Computed values

solid W(C4H6)3 (C4H6 has SMILES C=CC=C), hypothetical molecular solid isotypic with the molybdenum analogue, ordered approximant of a disordered crystal, P63/m, Z(primitive) = 2 by rev-vdW-DF2 → ⟨W–C⟩ 2.307 Å, intermolecular d_min(C···H) 2.76 Å, smallest intermolecular H–H separation 2.29 Å, smallest intermolecular C–C separation 3.67 Å
solid W(C4H6)(C5H5)(allyl) (C4H6 has SMILES C=CC=C), hypothetical molecular crystal isostructural with its molybdenum counterpart, space group P21/c, 4 formula units per primitive cell by rev-vdW-DF2 → ⟨W–C⟩ 2.304 Å, intermolecular d_min(C···H) 2.61 Å, smallest intermolecular H–H separation 2.18 Å, smallest intermolecular C–C separation 3.43 Å